Computed values

Formula  Method  Remark  Result
vertical BiTeI/Mo₀.₇₅W₀.₂₅S₂ heterostructure of monolayers  r2SCAN+rVV10 with HSE06 band edges  -  CBO (BiTeI relative to Mo₀.₇₅W₀.₂₅S₂) -1.242 eV
vertical ZrNBr/Bi₂Te₃ heterostructure of monolayers  r2SCAN+rVV10 with HSE06 band edges  -  CBO (ZrNBr relative to Bi₂Te₃) 0.691 eV
MoS2 on PbI2  r2SCAN+rVV10 with HSE06 band edges  -  CBO (MoS₂ relative to PbI₂) 0.166 eV
Bi2Te2S on MoSe2  r2SCAN+rVV10 with HSE06 band edges  -  CBO (Bi₂Te₂S relative to MoSe₂) -1.182 eV
vertical SnSe₂/Bi₂Te₂S heterostructure of monolayers  r2SCAN+rVV10 with HSE06 band edges  -  CBO (SnSe₂ relative to Bi₂Te₂S) 0.032 eV
vertical PbI₂/WSi₂N₄ heterostructure of monolayers  r2SCAN+rVV10 with HSE06 band edges  -  CBO (PbI₂ relative to WSi₂N₄) -1.373 eV
vertical PbI₂/HfNCl heterostructure of monolayers  r2SCAN+rVV10 with HSE06 band edges  -  CBO (PbI₂ relative to HfNCl) -0.211 eV
vertical BiBrTe/BiOBr heterostructure of monolayers  r2SCAN+rVV10 with HSE06 band edges  -  CBO (BiBrTe relative to BiOBr) 0.301 eV
vertical PbI₂/HfNI heterostructure of monolayers  r2SCAN+rVV10 with HSE06 band edges  -  CBO (PbI₂ relative to HfNI) -0.472 eV
vertical WSi₂N₄/Bi₂Se₃ heterostructure of monolayers  r2SCAN+rVV10 with HSE06 band edges  unreliable, as it has next to no gap  CBO (WSi₂N₄ relative to Bi₂Se₃) 2.504 eV
vertical BiTeBr/Sb₂Te₃ heterostructure of monolayers  r2SCAN+rVV10 with HSE06 band edges  unreliable, as it has next to no gap  CBO (BiTeBr relative to Sb₂Te₃) -1.129 eV
GaSe on PbBi2Te4  r2SCAN+rVV10 with HSE06 band edges  -  CBO (GaSe relative to PbBi₂Te₄) 1.706 eV
vertical YOI/PbBi₂Te₄ heterostructure of monolayers  r2SCAN+rVV10 with HSE06 band edges  -  CBO (YOI relative to PbBi₂Te₄) 2.614 eV
vertical In2Se3-tet/PbI₂ heterostructure of monolayers  r2SCAN+rVV10 with HSE06 band edges  -  CBO (In₂Se₃-tet relative to PbI₂) 0.340 eV
vertical SbI₃/GeBi₂Te₄ heterostructure of monolayers  r2SCAN+rVV10 with HSE06 band edges  -  CBO (SbI₃ relative to GeBi₂Te₄) 0.761 eV
vertical Bi₂Se₃/SnSe₂ heterostructure of monolayers  r2SCAN+rVV10 with HSE06 band edges  -  CBO (Bi₂Se₃ relative to SnSe₂) -0.451 eV